hybrid DFT (HSE06) gives NaAgBaFeV₂O₈ in P3m1, trigonal (+2% equibiaxial strain in (0001)) a lattice constant a of 5.637 Å, a lattice constant c of 6.856 Å, a density of 4.874 g/cm³, a mean distance to the nearest neighbour of 1.883 Å and a strain normal to the (0001) plane of -1.389 %.